First-principles data

LiMgPdSn-type CrFeCoGa was studied in DFT (PBEsol) (remark: doubtful), where its lowest ω$_{opt}$(Γ) (< 0 if imaginary) equals 200.3 cm^-1.
Within DFT (PBEsol), SnGe3Si6 (I-4m2) (-3% uniaxial strain along [110], other dimensions held) is found to have a lowest ω$_{opt}$(Γ) (< 0 if imaginary) of 59.50 cm^-1.
Sc$_{2}$HfCu (P4/mmm) was studied in DFT (LDA), where its lowest ω$_{opt}$(Γ) (< 0 if imaginary) equals 110.6 cm^-1.
Within MACE-MPA-0+D3(BJ) (machine-learned potential), ordered AlSe$_{0.25}$S$_{0.75}$ (Cm) is found to have a lowest ω$_{opt}$(Γ) (< 0 if imaginary) of 71.91 cm^-1.
Within DFT (r2SCAN), SbRuF$_{6}$ (R$\bar{3}$) is found to have a lowest ω$_{opt}$(Γ) (< 0 if imaginary) of 116.2 cm^-1.
Lu$_{3}$C (Immm) was studied in HISS, where its lowest ω$_{opt}$(Γ) (< 0 if imaginary) equals 95.90 cm^-1.
Within DFT (r2SCAN), ordered Sr$_{0.5}$Ca$_{0.5}$Te (R3m) is found to have a lowest ω$_{opt}$(Γ) (< 0 if imaginary) of 77.30 cm^-1, a lattice thermal conductivity (κ$_{xx}$ + κ$_{yy}$ + κ$_{zz}$)/3 at room temperature of 3.460 W m-1 K-1, a phonon thermal conductivity perpendicular to the c-axis at room temperature of 3.457 W m-1 K-1, a κ$_{L}$,c(300 K) of 3.468 W m-1 K-1 and an average lattice thermal conductivity of the isotopically pure crystal at room temperature of 3.536 W m-1 K-1.
LiPtH (P4/mmm) was studied in DFT (PBEsol), where its lowest ω$_{opt}$(Γ) (< 0 if imaginary) equals 207.1 cm^-1.